Computed values

* bare Al(111), Xe atom (no bond to the surface) of reacted XeF2 (split into Xe (with no bond to the surface) and 2 × F (on Al)), coverage 0.91 per nm²: PBEsol ΔSCF on r2SCAN+rVV10 geometries (remark: its lab check passed, but had no case like this; other products may be lower) binding energy of the Xe 3d5/2 photoemission line (zero at the Fermi level, calibrated using one measured line) 670.23 eV